Formula & System & Method & Remark & Result \\
\hline
transfer of one hydrogen atom from (CH₃)₂NNH₂* to the surface, leaving CH₃N(CH₂)NH₂*, on Ru(0001) initially covered with 1.9 Cp rings/nm² & cell cross-section 1.59 nm^2 & harmonic transition-state theory on optB88-vdW//rev-vdW-DF2 & the same calculation in rev-vdW-DF2 missed its lab check on clean surfaces' barriers; any barrier to entering the layer is left out; may be too fast, as any rise to the separated fragments isn't counted & log10 of the probability of reaction per impinging gas molecule at 300 °C, provided the layer does not block it -0.3 \\
surface reaction MoO$_{2}$Br$_{2}$_ads → MoOBr$_{2}$_ads + O_ads on Mo(321) with 5.4 × 10¹⁴ cm⁻² of preadsorbed Al & 1.11 nm² cell & harmonic transition-state theory on r2SCAN+rVV10//rev-vdW-DF2 & the same calculation in rev-vdW-DF2 missed its lab check on clean surfaces' barriers; may be too fast, as any rise to the separated fragments isn't counted & log10 of the reaction probability per incident gas molecule at 300 °C 0.0 \\
reaction Rh(acac)(cod)* → Rh(acac)* + cod* on Rh(211) precovered with 11.2 H per nm² & 1.78 nm² cell, acac: acetylacetonate, cod: 1,5-cyclooctadiene & harmonic transition-state theory on RPBE//rev-vdW-DF2 & a lower path may have been missed; only an estimate, as no saddle converged; may be too fast, as any rise to the separated fragments isn't counted & log10 of the probability of reaction per impinging gas molecule at 300 °C, provided the layer does not block it -23.7 \\
N$_{2}$H$_{4}$* → 2 NH$_{2}$* on F-precovered Ir(211) (12.8 F/nm²) & 1.09 nm² cell & harmonic transition-state theory on optB88-vdW//rev-vdW-DF2 & the same calculation in rev-vdW-DF2 missed its lab check on clean surfaces' barriers; the layer rearranges into a higher form than its reference, and a lower one may exist; any barrier to entering the layer is left out & log10 of the probability of reaction per impinging gas molecule at 300 °C, provided the layer does not block it 0.0 \\